{"compound": "monoclinic Hg2Cs2Br2ICl3", "space_group": "Pm", "method": "HSE06 hybrid DFT", "remark": "doubtful: it relaxed to a cell whose proportions differ from the given one's by over 8%", "calculated electronic band gap [eV]": 3.4}